Simulation summary

We ran PBE0-D3(BJ)//ωB97X-D3(BJ) on the gas-phase dissociation ZnCl2(thf) → ZnCl(thf) + Cl (thf: tetrahydrofuran) (remark: not checked against measurements) and found that its bond dissociation energy at 0 K is 4.59 eV. When SiCl2BrI → SiCl2Br + I (gas phase) is calculated with r2SCAN-D4//ωB97X-D3(BJ) (remark: not checked against measurements), the bond dissociation energy at 0 K is 2.91 eV. We ran r2SCAN-D4//ωB97X-D3(BJ) on the gas-phase dissociation Sn(iPr)(NMe2)2 → Sn(iPr)(NMe2) + NMe2 (remark: not checked against measurements) and found that its bond dissociation energy at 0 K is 1.11 eV. We ran r2SCAN-D4//ωB97X-D3(BJ) on the gas-phase dissociation GeF4(PMe3) → GeF3(PMe3) + F (remark: not checked against measurements) and found that its bond dissociation energy at 0 K is 5.13 eV. We ran ωB97M-V//ωB97X-D3(BJ) on the gas-phase dissociation InHMe2 → InHMe + CH3 (remark: not checked against measurements) and found that its bond dissociation energy at 0 K is 2.75 eV. We ran r2SCAN-D4//ωB97X-D3(BJ) on the gas-phase dissociation ReO3Br → ReO2Br + O (remark: not checked against measurements) and found that its bond dissociation energy at 0 K is 6.42 eV. When the gas-phase dissociation CFClI → CFI + Cl is calculated with ωB97M-V//ωB97X-D3(BJ) (remark: not checked against measurements), the bond dissociation energy at 0 K is 2.72 eV. We ran r2SCAN-D4//ωB97X-D3(BJ) on the gas-phase dissociation AlMe2(StBu) → AlMe(StBu) + CH3 (remark: not checked against measurements) and found that its bond dissociation energy at 0 K is 3.18 eV. When MoCl(CO)3 → Mo(CO)3 + Cl (gas phase) is calculated with B2GP-PLYP-D3(BJ)//ωB97X-D3(BJ) (remark: not checked against measurements), the bond dissociation energy at 0 K is 3.52 eV. When the gas-phase fragmentation of Ir(NH3) into atomic iridium and NH3 is calculated with B2GP-PLYP-D3(BJ)//ωB97X-D3(BJ) (remark: not checked against measurements; spin-contaminated), the bond dissociation energy at 0 K is 0.99 eV. We ran B2GP-PLYP-D3(BJ)//ωB97X-D3(BJ) on the gas-phase dissociation (CH2SiH2)3 → C3H11Si3 (SMILES [CH]1[SiH2]C[SiH2]C[SiH2]1) + H (parent molecule: 1,3,5-trisilacyclohexane) (remark: not checked against measurements) and found that its bond dissociation energy at 0 K is 4.12 eV. We ran B2GP-PLYP-D3(BJ)//ωB97X-D3(BJ) on cleavage of the CH2Cl–CH3 bond in gas-phase C2H5Cl (parent molecule: chloroethane) (remark: not checked against measurements) and found that its bond dissociation energy at 0 K is 3.68 eV. When the gas-phase dissociation Ti(SiH3)(OMe)3 → Ti(OMe)3 + SiH3 is calculated with r2SCAN-D4//ωB97X-D3(BJ) (remark: not checked against measurements), the bond dissociation energy at 0 K is 2.10 eV. When cleavage of the SiH(NH2)–NH2 bond in gas-phase SiH(NH2)2 is calculated with B2GP-PLYP-D3(BJ)//ωB97X-D3(BJ) (remark: not checked against measurements), the bond dissociation energy at 0 K is 2.80 eV. We ran B2GP-PLYP-D3(BJ)//ωB97X-D3(BJ) on the gas-phase dissociation SnH3(NEt2) → SnH3 + NEt2 (remark: not checked against measurements) and found that its bond dissociation energy at 0 K is 2.58 eV. We ran CCSD(T)//ωB97X-D3(BJ) on the reaction PdCl(g) → Pd(g) + Cl(g) (remark: not checked against measurements) and found that its bond dissociation energy at 0 K is 2.86 eV. When the gas-phase dissociation GeHMeCl → GeHCl + CH3 is calculated with ωB97M-V//ωB97X-D3(BJ) (remark: not checked against measurements), the bond dissociation energy at 0 K is 1.72 eV. When SiH3(SH) → SiH2(SH) + H (gas phase) is calculated with r2SCAN-D4//ωB97X-D3(BJ) (remark: not checked against measurements), the bond dissociation energy at 0 K is 3.61 eV. When cleavage of the AsO2–OH bond in gas-phase AsO2(OH) is calculated with ωB97M-V//ωB97X-D3(BJ) (remark: not checked against measurements), the bond dissociation energy at 0 K is 3.14 eV. We ran PBE0-D3(BJ)//ωB97X-D3(BJ) on MoOCl4 → MoOCl3 + Cl (gas phase) (remark: not checked against measurements) and found that its bond dissociation energy at 0 K is 2.04 eV. We ran r2SCAN-D4//ωB97X-D3(BJ) on cleavage of the Ir(CO)–NH3 bond in gas-phase Ir(CO)(NH3) (remark: not checked against measurements) and found that its bond dissociation energy at 0 K is 1.80 eV. When the gas-phase dissociation HfCl(OMe)2 → HfCl(OMe) + OCH3 is calculated with PBE0-D3(BJ)//ωB97X-D3(BJ) (remark: not checked against measurements; the spin-orbit correction may lower a closed shell slightly too much), the bond dissociation energy at 0 K is 5.07 eV. When the gas-phase dissociation Si(SH)4 → Si(SH)3 + SH is calculated with PBE0-D3(BJ)//ωB97X-D3(BJ) (remark: not checked against measurements), the bond dissociation energy at 0 K is 3.60 eV. We ran B2GP-PLYP-D3(BJ)//ωB97X-D3(BJ) on MoSCl3 → MoSCl2 + Cl (gas phase) (remark: not checked against measurements; spin-contaminated) and found that its bond dissociation energy at 0 K is 3.65 eV.